RPBE//rev-vdW-DF2 predicts that the surface step SiI2CH3* → CH3* + SiI2* on silicon/titanium-terminated C54-TiSi2(131), cell axes a < b < c (remark: only an estimate, as no saddle converged) has an intrinsic activation energy of the surface step, from the adsorbed reactant of 1.38 eV.
r²SCAN with half a core hole gives an O atom (neighbours Ga at 1.90 Å (which has 4 O), In at 2.15 Å (5 O), In at 2.32 Å (6 O), In at 2.32 Å (6 O); 2.04 Å from the defect) at an O vacancy (charge +2; the missing O was bonded to 2 In and 1 Ga; nearest metals Ga at 1.8 Å, In at 2.0 Å, In at 2.5 Å, In at 3.4 Å and Zn at 3.5 Å) in amorphous oxide with a metal composition of In:Ga:Zn = 3:1:1 (convolved with a 1 eV broadening function, energies calibrated on the observed peak of ZnO) (remark: such values missed their lab check; a learned potential made the glass; includes a lasting rearrangement of the glass) an O K-edge absorption onset at a cross section of 0.25 Mb of 531.76 eV, a spectral centroid E_c of the oxygen K-edge absorption in the range 528 to 548 eV of 538.48 eV, a location of the 1st of 3 maxima in the O K-edge absorption cross-section of 534.1 eV, an absorption peak position E_peak at the O K edge (peak 2 of 3) of 536.6 eV and an E_peak (O K-edge absorption, peak 3 of 3) of 538.8 eV.
B3LYP-D4/C-PCM predicts that the first TS of the aqueous Ga(OH)2(H2O)-OGa(OH)2(H2O) + HBr reaction (Ga-O bond breaking, cluster model of Ga2O3) (3 further explicit waters, etchant at 1 mol/L, its parts already together, a path on which the metal first binds the new group; at this point: Ga-Br forms and H transfer) has a Ga-O bond distance (bond to the leaving group) of 1.920 Å, a magnitude of the imaginary wavenumber of 609 cm^-1, a d(Ga–Br) of the forming bond of 2.928 Å and a bond angle between the attacking and departing groups of 84 degrees.
r²SCAN+rVV10 gives the etch step *RuF4 + *F → RuF5(g) (the Ru is an adatom, and takes F from the terrace) on Ru(10-10) with a terrace F density of 4.4 per nm² (A = 0.92 nm² per surface cell) (remark: not checked against measurements; a structure isn't fully relaxed; other bonds change too; r2SCAN+rVV10's magnetism here may be an artefact; the open-shell product is less sure) an E_des of the gaseous product of 5.86 eV.
DFT-r2SCAN predicts that Ti at the Σ5 (001) twist grain boundary in fcc Al (on the most open Al site of the GB, 1 solute/0.80 nm²) (remark: this method missed its lab check; may depend on the cell's size) has a segregation energy from substitutional solution in bulk aluminum (negative when the solute is bound) of 0.15 eV.
HISS predicts that a Cu-on-Zr substitution in baddeleyite (ZrO2) (μ_tot(q = -1) = 0 μB, μ_tot(q = -2) = 1 μB) (remark: the spin is unsure; the host also self-traps holes; such values missed their lab check) has a photon energy of vertical emission on hole capture at charge -2, if radiative of 0.41 eV and a vertical excitation energy from the VBM to the defect level, initial charge state -1 of 2.99 eV.
binary-encounter-Bethe (BEB) theory on G0W0 levels//ωB97X-D3(BJ) gives gaseous Cr(CO)4(NMe3) (name: tetracarbonyl(trimethylamine)chromium) (remark: not checked against measurements) a total ionization cross section at an incident electron energy of 50 eV of 25.5 Å², a total ionization cross section at an incident electron energy of 70 eV of 27.9 Å², a total ionization cross section at an incident electron energy of 100 eV of 28.1 Å², a total ionization cross section at an incident electron energy of 200 eV of 23.6 Å², a total ionization cross section at an incident electron energy of 500 eV of 14.5 Å² and a total ionization cross section at an incident electron energy of 1000 eV of 8.95 Å².
a mean-field microkinetic model on r²SCAN+rVV10//rev-vdW-DF2 (worse than guessing on published processes) gives thermal ALD of Ni on an Ni(111) substrate with sequential Ni(EtCp)2 and O2 exposures, Ni(EtCp)2 first (doses: 10 Pa for 2 s then 100 Pa for 10 s, with 5 s purges) (remark: this model missed its lab check; the growth of metal is probably false, as such processes give oxides; the model has no sink for the precursor's carbon, so any that stays limits growth; saturation is unsure, as dense layers rebuild the surface; self-limited growth) a net Ni loading per cycle at T = 300 °C of 2.0 atoms/nm² and a net Ni loading per cycle at T = 400 °C of 2.2 atoms/nm².
collision-limit rate theory on PW6B95-D3(BJ)//ωB97X-D3(BJ) predicts that gas-phase ligand exchange between TiH2I2 and BH3 to form TiH3I and BH2I (remark: not checked against measurements; no saddle was found, and the real rate may be far lower; the pair may be trapped as a complex) has a log10 rate constant (upper bound, cm3 molecule-1 s-1, 100 °C, high-P limit) of -26.3, a log10 rate constant (upper bound, cm3 molecule-1 s-1, 200 °C, high-P limit) of -22.5, a log10 rate constant (upper bound, cm3 molecule-1 s-1, 300 °C, high-P limit) of -20.0 and a log10 rate constant (upper bound, cm3 molecule-1 s-1, 400 °C, high-P limit) of -18.3.
rev-vdW-DF2//r²SCAN+rVV10 predicts that the reaction Zr(Me2amd)3* + F* → Zr vacancy + ZrF(Me2amd)3(g) (Me2amd = N,N'-dimethylacetamidinate) at a top Zr atom (originally bonded to 6 F) on (-111) surface of β-ZrF4 (A = 1.80 nm² per surface cell) (remark: not checked against measurements) has an etch product desorption energy of 2.42 eV.
r²SCAN-D4//ωB97X-D3(BJ) gives an intermediate of the gas-phase protolysis Ta(OH)3Cl2 + H2O → Ta(OH)4Cl + HCl (singlet, whose only reacting bonds are the old H-O and the new Ta-O, off the path) (remark: not checked against measurements) an enthalpy change from the free reactants at 298 K of -12.1 kJ mol⁻¹.
PBEsol on r²SCAN geometries gives an Ir-on-Si substitution in Ti3SiC2 (P6_3/mmc) (remark: not checked against measurements) a heat of solution of iridium (references: bulk Ir and bulk Si) of 0.88 eV.
DD-PBE0 on HSE06 geometries predicts that a W-on-Al substitution in AlN (charge 0, spin 3/2, about Cs symmetry, nucleus: W with 4 N at 2.00 to 2.18 Å, part of the defect and with the most spin) (remark: the ground state is unsure) has an atomic spin population (Voronoi partitioning) of 1.952 electrons.
ωB97M-V//ωB97X-D3(BJ) gives the pre-reaction complex of the gas-phase protolysis TaBr5 + HN(CH3)2 → Ta(N(CH3)2)Br4 + HBr (S = 0) (remark: not checked against measurements) an enthalpy change from the free reactants at 298 K of -127.0 kJ mol⁻¹.
RPBE predicts that a dangling bond on a Si atom back-bonded to three Si, near the interface between SiO2 and Si-strained Si0.75Ge0.25(001) (0.8 Å into the Si0.75Ge0.25 from interface 2, total charge 0, reaction: Si-H + NH3 → Si-NH2 + H2) (remark: one path at one site in one model; not checked against measurements) has a ΔE_IS relative to a lone neutral passivated DB and NH3 gas of 1.36 eV, an energy of the transition state with respect to a lone neutral passivated site and a free NH3 molecule of 2.29 eV and a final-state energy relative to the isolated neutral passivated site and gas-phase NH3 of 1.40 eV.
LC-ωPBE-D3(BJ)/SMD//B3LYP-D4 gives the aqueous oxidation of the Ge-Si bond of Ge(SiH3)(OH)2-SiH3 (a cluster model of SiGe) by H2O2 with HCl (3 further explicit waters, etchant at 1 mol/L, its parts already together, a second alternative to the lowest path found, multistep oxidation) (remark: this method missed its lab check; ωB97M-V's barriers for Ge and SiGe are far above those from measured etch rates) a ΔG‡ at 25 °C (maximum rise in G from the reactants or any prior minimum) of 105.3 kJ mol⁻¹.